Calculated properties

crystal, space group, case, method, result, measured
Na2SO4-V, -, "Cd(Na), 1 in 8", r2SCAN, net magnetic moment of the simulation cell (spin only) 0.999 μ_B; maximum local spin moment 0.387 μ_B, -
K, Im-3m, "(001) surface, 10.4 Å film", LDA, E_vac − EF 1.1 eV, K (Im-3m): work function 2.2 eV (photoelectric)